{"formula": "InGaZnO4 in the amorphous phase", "case": "O atom (bonded to 3 In, 1 Ga and 1 Zn; to 3 In and 1 Ga without the defect; 3.95 Å from the defect) at interstitial H (charge -1; as H on metal; nearest metals In at 1.9 Å, In at 2.0 Å, Zn at 3.3 Å, Zn at 3.3 Å and Ga at 3.3 Å)", "xc": "HSE06 on r2SCAN geometries", "remark": "such values missed their lab check; a learned potential made the glass; usually not the lowest form at this charge", "quadrupole coupling C_Q of ¹⁷O [MHz]": -3.38}